Simulation summary

* hexagonal delafossite ScCuO2, uniaxial strain ∥ [0001]: -0.75%: HSE ⟨ε_⊥⟩ 0.250 %
* Ir4Rh5Ni (P4/mmm), uniaxial strain ∥ [001]: -1%: r²SCAN ⟨ε_⊥⟩ 0.314 %
* In3AlP4 (R-3m), uniaxial strain ∥ [0001]: +1.5%: r²SCAN ⟨ε_⊥⟩ -0.434 %
* PbNiBiF (P4/nmm), uniaxial strain ∥ [001]: -0.75%: GGA-PBEsol ⟨ε_⊥⟩ 0.364 %
* Ru3AlCo3 (R3m), -2.4% uniaxial strain along [0001]: GGA-PBEsol (remark: not the ground state) ⟨ε_⊥⟩ 0.605 %
* B2Al2NP3 (P3m1), uniaxial strain ∥ [11-20]: -1%: r²SCAN ⟨ε_⊥⟩ 0.150 %
* La2Pd4GaAl3 (P-4m2), uniaxial strain ∥ [001]: -2.4%: r²SCAN ⟨ε_⊥⟩ 1.070 %
* Mo5Ni4 (I4/mmm), uniaxial strain ∥ [110]: -1%: r²SCAN ⟨ε_⊥⟩ 0.413 %
* In2Ga5PSb6 (R3m), uniaxial strain ∥ [0001]: +3.6%: r²SCAN ⟨ε_⊥⟩ -0.670 %
* rutile VO2, uniaxial strain ∥ [110]: -1.5%: r²SCAN ⟨ε_⊥⟩ 0.240 %
* CdI2-type HfTe2, uniaxial strain ∥ [11-20]: +0.8%: r2SCAN+D3(BJ) ⟨ε_⊥⟩ -0.165 %
* Sc3Sb2Te (P6_3/mmc), uniaxial strain ∥ [1-100]: +1%: r²SCAN ⟨ε_⊥⟩ -0.283 %
* GeSi5 (P-3m1), +2% uniaxial strain along [0001]: r²SCAN ⟨ε_⊥⟩ -0.298 %
* CoSn2 (I4/mcm), uniaxial strain ∥ [001]: -0.75%: r²SCAN ⟨ε_⊥⟩ 0.168 %
* Sc3RuIr2Al3 (P-62m), uniaxial strain ∥ [0001]: -3.6%: r²SCAN ⟨ε_⊥⟩ 1.095 %
* HfNi2Si2 (I4/mmm), uniaxial strain ∥ [110]: -1%: r²SCAN ⟨ε_⊥⟩ 0.290 %